{"compound": "the gas-phase reaction ZnH(SiH3) → ZnH + SiH3", "method": "r²SCAN-D4//PBE0-D3(BJ)", "enthalpy of bond dissociation at 298 K [kJ/mol]": 271.7}